Crystal; System; Theory; Result
unfunctionalized NiAl(110); ordered monolayer of the carboxylic acid C13H10O2 (R-COOH → RCOO* + ½ H2, R = biphenyl-4-yl), surface density 4.33 molecules per nm², 2 in each cell; rev-vdW-DF2; "mean number of bonds to the surface 2 per molecule; mean bond length from the molecule's O to the surface's Al 1.89 Å"
uncoated wurtzite-phase ZnO (10-10); ordered monolayer of the thiol C7H8S (R-SH → RS* + H*, R = benzyl, H* on a surface anion), surface density 2.98 molecules per nm², 1 in each cell; rev-vdW-DF2; "mean number of bonds to the surface 2 per molecule; mean bond length from the molecule's S to the surface's Zn 2.40 Å"